DFT results

| crystal | space group | system | theory | remark | result |
|---|---|---|---|---|---|
| palladium sulfide Pd5S2 | C2/c | (001) surface plane, film thickness 5.3 Å | HSEsol | - | density of electronic states g(E) within roughly 0.2 eV on either side of the Fermi level 0.396 states/eV per atom |
| Ti2Bi intermetallic | I4/mmm | (100) surface plane, film thickness 6.1 Å | r²SCAN | - | work function φ 4.1 eV |
| RhPt2Sn4 intermetallic | R-3m | - | PET-OMAD-S (machine-learned potential) | - | K0 120 GPa |
| PdV2S2Se4 | C2/m | sheet, 2L | HSE | - | theoretical band-gap energy 0.0 eV |
| Si2Te3 | P-31m | - | MS0 | - | density of electronic states g(E) within roughly 0.4 eV on either side of the Fermi level 0.290 states/eV per atom |
| La2CoAg intermetallic | P2_1/m | - | r²SCAN | - | average volume per atom 25 Å³ per atom |
| Cs2GeF2Br3Cl | Fmm2 | - | r²SCAN | - | ΔEf -1.9 eV per atom |
| NaZrS2 | R-3m | (11-20) surface, 5.4 Å film | GGA-PBEsol | - | surface energy σ 0.8 J/m2 |
| CsVAsPS7 | P1 | - | GGA-PBEsol | - | average volume per atom 25 Å³ per atom |
| MgGa12 intermetallic | Im-3 | (001) surface plane, film thickness 3.9 Å | mTASK | - | work function φ 4.0 eV |
| potassium yttrium chloride K3YCl6 | R-3 | substitutional S impurity at the Cl site, 1 out of 24 | r2SCAN+D3(BJ)-ATM | - | total magnetization of the cell 1 Bohr magnetons; maximum local spin moment 0.738 Bohr magnetons |
| Ba2CuSi3 | Fmmm | - | r²SCAN | - | density of electronic states g(E) within roughly 0.4 eV on either side of the Fermi level 0.315 states/eV per atom |
| manganese nickel germanide Mn2Ni3Ge | R-3m | substitutional Sb impurity at the Ge site, 1 out of 4 | LDA | - | density of electronic states g(E) within roughly 0.4 eV on either side of the Fermi level 0.650 states/eV per atom; spin polarisation of the electronic states near the Fermi level -24.53 %; total magnetization of the cell 34.87 Bohr magnetons; maximum local spin moment 3.929 Bohr magnetons |
| Mg2La intermetallic | P6_3/mmc | substitutional Cd impurity at the Mg site (site 1 of 2), 1 out of 24 | r²SCAN | - | a 6.224 Å; length of lattice vector c 10.09 Å; average bond length at the dopant site (6 nearest neighbors) 3.084 Å; ΔV/V (per-atom volumes) -0.623 % |
| ordered MoS1.5Te0.5 | P2/m | neutral interstitial Te, 24 atoms per supercell, pure elements as reference | optB86b-vdW | doubtful: it includes the strain energy of another functional's geometry | energy of formation 2.4 eV |
| MoPd3 intermetallic | R-3m | (10-10) surface plane, film thickness 7.9 Å | HSE | - | theoretical band-gap energy 0.0 eV |
| Zr6PS9Te2 | - | sheet, dopants on mutually distant sites | r²SCAN | doubtful | ionization potential (IP) 6.0 eV |
| SrHfIr2Al | I-4m2 | (100) surface, 4.2 Å film | HSE | doubtful: it includes the strain energy of another functional's geometry | surface energy σ 1.4 J/m2 |
| magnesium lead selenide MgPb2Se3 | P-3m1 | (10-10) surface plane, film thickness 7.2 Å | HSE12 | - | theoretical band-gap energy 1.8 eV |
| magnesium nickel arsenide MgNi4As2 | P4_2/mnm | (001) surface plane, film thickness 3.7 Å | HSE | - | work function φ 4.7 eV |
| FeTeSe | P2/m | - | LDA | - | theoretical HOMO-LUMO gap 0.000 eV |
| IrCo4 | I4/mmm | - | GGA-PBEsol | without LO-TO splitting | highest-frequency Γ mode without LO–TO splitting 264 cm-1 |
| ZrPdIn5 intermetallic | P4/mmm | neutral Pd monovacancy, 28 atoms/cell | r²SCAN | - | density of electronic states g(E) within roughly 0.4 eV on either side of the Fermi level 0.441 states/eV per atom |
| Pb3Sn3S2Se4(10-10) | P-3m1 | film thickness 3.6 Å | r²SCAN | - | surface energy σ 0.4 J/m2 |
| HPbSeBr | C2/m | substitutional I impurity at the Br site, 1 out of 6 | optB88-vdW | - | theoretical max. energy gap near EF 1.641 eV; theoretical HOMO-LUMO gap 1.641 eV |
| La2Rh2Pd4B | P4/mmm | neutral Pd vacancy (13-fold site), 36-atom cell | GGA-PBEsol | - | density of electronic states g(E) within roughly 0.4 eV on either side of the Fermi level 0.210 states/eV per atom |
| rubidium barium bromide RbBaBr3 | Pmmn | (100) surface plane, film thickness 9.8 Å | HSE12s | - | theoretical direct band gap 4.972 eV |
| PbBiO2F(010) | P2_1/m | film thickness 7.7 Å | LDA | - | electron affinity χ 2.5 eV |
| ordered MgS0.5Te0.5 | I-42d | neutral interstitial S, 32 atoms/cell | SG4 | - | theoretical max. energy gap near EF 1.806 eV; theoretical HOMO-LUMO gap 1.806 eV |
| Mo2CrRuN4 | P-3m1 | Cl substituting for N (next to 3 Mo and 3 Ru), 1 in 16 | r²SCAN | - | density of electronic states g(E) within roughly 0.4 eV on either side of the Fermi level 0.455 states/eV per atom; spin polarisation of the electronic states near the Fermi level -2.76 %; total magnetization of the cell 5.986 Bohr magnetons; maximum local spin moment 2.393 Bohr magnetons |
| HgIn4P4S(11-20) | R3m | film thickness 4.2 Å | GGA-PBEsol | - | ionization potential (IP) 5.5 eV |
| δ-Al3Ni2 | - | substitutional Bi impurity at the Al site (6-fold site), 1 out of 18 | r²SCAN | - | density of electronic states g(E) within roughly 0.4 eV on either side of the Fermi level 0.251 states/eV per atom |